DFT results

1. m-HfO2, Si-for-Hf substitution, charge -1, C1 symmetry, local vibrational mode: the 2nd highest of 2, mainly a stretch of O-Si: RPBE at r2SCAN's lattice (remark: its lab check passed, but had no case like this; may lie within the host's longitudinal optical band) harmonic frequency 795 1/cm
2. low quartz (SiO2), defect pair of a C-for-Si substitution and a H interstitial defect, charge +1, C1 symmetry, local vibrational mode: the highest of 6, mainly a stretch of O-H: HSE06 at r2SCAN's lattice harmonic frequency 3754 1/cm
3. gaseous GaHBr2⁻, doublet, anion of: dibromohydridogallium: ωB97X-D3(BJ) harmonic wave number ν̃ of vibration 1 of 6 in order of increasing energy 75 1/cm, harmonic wave number ν̃ of vibration 2 of 6 in order of increasing energy 228 1/cm, harmonic wave number ν̃ of vibration 3 of 6 in order of increasing energy 236 1/cm, harmonic wave number ν̃ of vibration 4 of 6 in order of increasing energy 513 1/cm, harmonic wave number ν̃ of vibration 5 of 6 in order of increasing energy 552 1/cm, harmonic wave number ν̃ of vibration 6 of 6 in order of increasing energy 1755 1/cm
4. otherwise H-covered Si(001)-2×1, band of the rock of SiH2 bonded to two Si (one mode per cell) at the reacting site before the step Cl* + H* → HCl(g) (with one atom from each of two neighbouring top atoms that aren't dimerised (SiH-Cl and SiH-H); each site atom also has an outer H), 2.4 nm² cell: rev-vdW-DF2 (remark: less sure, as it couples to atoms that were held) harmonic vibrational frequency 372 1/cm